CrMnIr₂ [P4/mmm], (111) surface, CrMnIr₂-terminated, with CrMnIr₂ beneath; DFT-r2SCAN; μ_loc (topmost Mn atoms): 3.79 μB; μ_loc (topmost Cr atoms): 3.17 μB
double perovskite LiLa₂ReO₆, (010) surface, O-terminated, with O beneath; DFT-r2SCAN; μ_loc (topmost Re atoms): 0.34 μB
ZrFe₄P₂ [P4₂/mnm], (001) surface, ZrFe₄P₂-terminated, with ZrFe₄P₂ beneath; DFT-r2SCAN; μ_loc (topmost Fe atoms): 2.77 μB
CoPt₃ [Pm3̄m], (110) surface, terminated by half a plane of CoPt, with 2 Pt beneath; DFT-r2SCAN; μ_loc (topmost Co atoms): 2.25 μB; μ_loc (topmost Pt atoms): 0.26 μB
Co₃Ni₄ [I4/mmm], (107) surface, Co₃Ni₄-terminated, with Co₃Ni₄ beneath; DFT-r2SCAN; μ_loc (topmost Ni atoms): 0.81 μB; μ_loc (topmost Co atoms): 2.03 μB
La₂NiRuO₆ [P2₁/c], (111) surface, terminated by 4 O, with O beneath; DFT-r2SCAN; μ_loc (topmost Ni atoms): 1.51 μB; μ_loc (topmost Ru atoms): 0.97 μB
GdCoSi₂ [Cmcm], (110) surface, Gd-terminated, with Si beneath; DFT-r2SCAN; μ_loc (topmost Gd atoms): 7.09 μB
anti-ThCr2Si2-type Gd₂BiO₂, (001) surface, terminated by half a plane of Bi, with Gd beneath; DFT-r2SCAN; μ_loc (topmost Gd atoms): 6.83 μB
Gd₃MnAlS₇ [P6₃], (123̄0) surface, terminated by 2 S, with S beneath; DFT-r2SCAN; μ_loc (topmost Gd atoms): 6.94 μB; μ_loc (topmost Mn atoms): 4.06 μB
PuWC2 [Pnma], (100) surface, ending in C over C and PuW; DFT-r2SCAN; μ_loc (topmost Pu atoms): 4.33 μB
MnCoB₃ [Cmcm], (001) surface, MnCoB₃-terminated, with MnCoB₃ beneath; DFT-r2SCAN; μ_loc (topmost Mn atoms): 2.95 μB; μ_loc (topmost Co atoms): 1.16 μB
Cs₂TaCl₆ [Fm3̄m], (111) surface, Cs-terminated, with 3 Cl beneath; r2SCAN+rVV10; μ_loc (topmost Ta atoms): 0.56 μB
Cr2GeS4 [Fd-3m], (110) surface, ending in half a plane of Cr over S; DFT-r2SCAN; μ_loc (topmost Cr atoms): 3.21 μB
Ba₂Ag(PO₄)₂ [C2/m], (001) surface, O-terminated, with O and Ba beneath; DFT-r2SCAN; μ_loc (topmost Ag atoms): 0.44 μB
TiW [Fd3̄m], (110) surface, TiW-terminated, with TiW beneath; DFT-r2SCAN; μ_loc (topmost Ti atoms): 0.97 μB
Ba₃Mn₂IrO₉ [R3̄m], (101̄1) surface, terminated by half a plane of BaO, with Ba beneath; DFT-r2SCAN; μ_loc (topmost Ir atoms): 0.58 μB
Cu₂Mn₃O₈ [C2/m], (311̄) surface, O-terminated, with MnO₂ beneath; r2SCAN+U; μ_loc (topmost Mn atoms): 2.54 μB; μ_loc (topmost Cu atoms): 0.63 μB
chromium diboride [P6₃/mmc], (101̄0) surface, terminated by B (out of Cr₂B₃), with half a plane of B, Cr₂B₂ (out of Cr₂B₃) and Cr₂B₃ beneath; DFT-r2SCAN; μ_loc (topmost Cr atoms): 0.79 μB
cobalt distannide [I4/mcm], (101) surface, Sn-terminated, with Co beneath; DFT-r2SCAN; μ_loc (topmost Co atoms): 1.24 μB
SmVO3 [Pnma], (100) surface, ending in 2 O over Sm; r2SCAN+U (remark: 4f moments left out); μ_loc (topmost V atoms): 1.38 μB
β-rhenium tetrachloride, (010) surface, terminated by 2 Cl, with 2 Cl beneath; r2SCAN+rVV10; μ_loc (topmost Re atoms): 1.26 μB
RbTiBr₃ [P1̄], (011) surface, RbBr-terminated, with 2 Br beneath; r2SCAN+U+rVV10; μ_loc (topmost Ti atoms): 1.57 μB
ZrVO₄ [P2/c], (010) surface, terminated by 2 O, with Zr beneath; r2SCAN+U; μ_loc (topmost V atoms): 0.72 μB
barium chromate(V) [C2], (001) surface, Ba-terminated, with 3 O beneath; r2SCAN+U; μ_loc (topmost Cr atoms): 0.76 μB